Calculated properties

## gallium nitride (GaN), cadmium-silicon pair (Cd$_{Ga}$–Si$_{Ga}$), charge +1, spin 1/2, about C1 symmetry, nucleus: Ga with 4 N at 1.93 to 1.97 Å, 5.16 Å from the atom with the most spin
r2SCAN on HSE06 geometries results
⁶⁹Ga nuclear quadrupole coupling eQV_zz/h: 3.42 MHz
Voronoi atomic spin population ρ: 0.002 electrons